DFT results

| compound | case | method | p-type Seebeck coefficient S (10¹⁹ cm⁻³, 600 K, AMSET) [μV/K] | AMSET power factor S²σ at optimal hole doping at 600 K [μW/(cm K²)] | doping-optimised p-type AMSET power factor along the most favourable axis at 600 K [μW/(cm K²)] | AMSET p-type PF_best/PF_worst at 600 K and the optimal doping for the best axis | peak p-type ZT at 600 K with an assumed lattice thermal conductivity |
|---|---|---|---|---|---|---|---|
| α-P$_{4}$Ru | temperature: 600, bands: hse06, carriers: holes, doping: 19 | AMSET without the carriers' screening of phonons (r2SCAN's bands fitted to HSE06's, with spin-orbit coupling) | 473 | 81.9 | 126.6 | 2.2 | 2.00 |